Computed values

With HSE06 on r²SCAN geometries, we obtain for an O atom (bonded to 1 In, 1 Ga and 1 Zn; 3.07 Å from the defect) at an O vacancy holding one H (charge +1; as H on metal; the missing O was bonded to 3 In; nearest metals In at 2.1 Å, In at 2.1 Å, In at 2.2 Å, Zn at 2.9 Å and Ga at 3.4 Å) in amorphous phase of InGaZnO4 (3 K/ps quench) (remark: such values missed their lab check; a learned potential made the glass) a nuclear quadrupole coupling constant C_Q of ¹⁷O of 4.80 MHz.